Crystal, Space group, Case, Method, Result
CuAsS2, Pnma, -, r2SCAN+rVV10, energy above the hull (EAH) 47 meV per atom; cohesive energy of the solid 3.57 eV/atom; theoretical density 4.45 g/cc
TiS2, R-3m, "(0001) surface, ending in S over Ti, from the bulk band edges", r2SCAN+rVV10, EA 5.92 eV